r2SCAN+rVV10 on rev-vdW-DF2 geometries predicts that an ordered monolayer of the thiol C11H24S (R-SH → RS* + ½ H2, R = undecyl) on bare Co(0001) (5.44 molecules per nm², 2 per cell) (remark: this kind of calculation missed its lab check; such changes were mostly too negative) has a ΔΦ of -1.75 eV.
BEEF-vdW on rev-vdW-DF2 geometries predicts that an ordered monolayer of the carboxylic acid C12H24O2 (R-COOH → RCOO* + ½ H2, R = undecyl) on bare W(110) (4.04 molecules per nm², 2 per cell) (remark: this kind of calculation missed its lab check; such changes were mostly too negative) has a ΔΦ of -1.85 eV.
BEEF-vdW on rev-vdW-DF2 geometries predicts that an ordered monolayer of the amine C6H7N (R-NH2 → RNH2*, R = phenyl) on unmodified molybdenum (110) (3.58 × 10¹⁴ molecules/cm², 1 per cell) (remark: this kind of calculation missed its lab check; such changes were mostly too negative) has a ΔΦ of -1.59 eV.
BEEF-vdW on rev-vdW-DF2 geometries gives an ordered monolayer of the thiol C12H26S (R-SH → RS* + ½ H2, R = dodecyl) on unmodified silver (111) (4.63 × 10¹⁴ molecules/cm², 1 per cell) (remark: this kind of calculation missed its lab check; without the metal adatoms that real thiolates bind; such changes were mostly too negative) a ΔΦ of -0.35 eV.
rev-vdW-DF2 gives an ordered monolayer of the amine C8H19N (R-NH2 → RNH2*, R = octyl) on adsorbate-free Cu₂O(111) (3.23 × 10¹⁴ molecules/cm², 1 per cell) (remark: this kind of calculation missed its lab check; such changes were mostly too negative; a non-stoichiometric surface may be more stable; includes a rearrangement of the surface) a ΔWF upon coating (vacuum-level offset, band bending not included) of -2.46 eV.
rev-vdW-DF2 gives an ordered monolayer of the thiol C12H10S (R-SH → RS* + ½ H2, R = biphenyl-4-yl) on unmodified copper (100) (4.51 × 10¹⁴ molecules/cm², 2 per cell) (remark: this kind of calculation missed its lab check; without the metal adatoms that real thiolates bind; such changes were mostly too negative) a ΔΦ of -1.34 eV.
rev-vdW-DF2 predicts that an ordered monolayer of the alkyne C10H18 (R-C≡CH → RCC* + ½ H2, R = octyl) on adsorbate-free TiN(100) (3.2 × 10¹⁴ molecules/cm², 2 per cell) (remark: this kind of calculation missed its lab check; such changes were mostly too negative) has a ΔΦ of 0.77 eV.
r2SCAN+rVV10 on rev-vdW-DF2 geometries predicts that an ordered monolayer of the aminosilane C10H17NSi (O-H* + R-SiMe2(NMe2) → O-SiMe2R* + HNMe2, R = phenyl) on α-cristobalite SiO₂(101) with 4.9 Q³ silanols per nm² (2.45 × 10¹⁴ molecules/cm², 2 per cell) (remark: this kind of calculation missed its lab check; such changes were mostly too negative) has a ΔWF upon coating (vacuum-level offset, band bending not included) of -0.80 eV.